Calculated properties

DFT-r2SCAN predicts that a hexagonal MnSn(10-10) slab (P6/mmm) (outermost layer Sn, subsurface 2 Mn) has a work function of 4.08 eV.